First-principles data

half-Heusler LiMgSb / r²SCAN / density: 3.51 g/cm³ / energy above competing phases: 215 meV/atom / cohesive energy: 2.43 eV/atom
Ti<sub>5</sub>VRh<sub>6</sub> in P4/mmm, (101)-oriented surface / r²SCAN / surface energy: 2.17 J/m²
TlPd3O4 in Fm-3m / r²SCAN / net magnetic moment: 0.00 μB per atom
tetragonal dibarium magnesium disilicate / HSE06 / computed least direct gap: 6.37 eV
MnCuAl<sub>2</sub> in P4/mmm / r²SCAN / root-mean-square Fermi velocity: 6.01 10⁵ m/s / plasma frequency along a: 4.71 eV / plasma frequency along b: 4.71 eV / plasma frequency along c: 4.46 eV
HfCu5Al7 in Imm2 / r²SCAN / bulk modulus: 132 GPa
Tb3GaTe2 in Immm / r2SCAN+rVV10 / volume: 28.0 Å³ per atom
CdGa6Te10 in C2 / r2SCAN+rVV10 / net magnetic moment: 0.00 μB per atom
Cu3Ga2(SeO3)6 in P21/c / r²SCAN / shear modulus: 32 GPa / Young's modulus: 81 GPa
V<sub>3</sub>Ru<sub>4</sub>Si in Im-3m / r²SCAN / bulk modulus: 260 GPa
Ga<sub>2</sub>BiP in I-42d, point defect O<sub>i</sub> / r2SCAN+rVV10 / binding energy of one added O atom: 1.98 eV / volume that one added O atom takes up: 12.7 Å³ / change of the cell's net moment with one O atom added: 0.00 μB
TiGeTe<sub>6</sub> in C2/m, (10-1)-oriented surface / r2SCAN+rVV10 / surface energy: 0.25 J/m²
ErAsSe in Pnma / r²SCAN / density: 8.18 g/cm³ / energy above competing phases: -27 meV/atom / states at Fermi level: 0.01 per eV per atom
D019 Mg<sub>0.25</sub>Cd<sub>0.75</sub> / r²SCAN / bulk modulus: 54 GPa [measured: bulk modulus = 40.1 GPa (Voigt average from measured stiffnesses)]
double perovskite Ca<sub>2</sub>MnReO<sub>6</sub> / r2SCAN (on a learned potential's structures, which DFT didn't relax again where its forces were small, with any size correction from that potential's own relaxations) / migration barrier for interstitial Cu along the easiest path: 0.459 eV
TiNiGa in P-62m / r²SCAN / density: 7.18 g/cm³ / energy above competing phases: -35 meV/atom / cohesive energy: 4.64 eV/atom / states at Fermi level: 0.54 per eV per atom
pyrochlore gadolinium stannate / r²SCAN / density: 7.67 g/cm³ / energy above competing phases: -91 meV/atom / cohesive energy: 5.93 eV/atom
Pd<sub>3</sub>Ge<sub>4</sub> in R-3m / r²SCAN / bulk modulus: 121 GPa
NiFe2O4 in P4122, pair: Fe Ni / PET-OMATPES, in a cluster expansion on structures that the potential relaxed and DFT didn't / ordering energy by a learned potential's cluster expansion: 38 meV per atom
Tl<sub>3</sub>(CO<sub>3</sub>)F in P2<sub>1</sub> / r2SCAN+rVV10 / density: 8.30 g/cm³ / energy above competing phases: -2 meV/atom / cohesive energy: 4.43 eV/atom
MgIn<sub>3</sub> in Pm-3m, (111)-oriented surface / RPBE (remark: relaxed again to a volume 9% larger than its try's) / adsorption energy of H by RPBE: 0.48 eV / adsorption energy of OH by RPBE: -0.43 eV / adsorption energy of H less that of OH by RPBE: 0.90 eV
MoMn<sub>8</sub>Ni<sub>9</sub>Al<sub>18</sub> in C2/m, (10-1)-oriented surface / r²SCAN / work function: 4.59 eV
V3S4 in P63/m / r²SCAN / computed band gap: 0.00 eV
DyPdSn in Pnma / r²SCAN / density: 9.80 g/cm³ / energy above competing phases: 8 meV/atom / states at Fermi level: 0.43 per eV per atom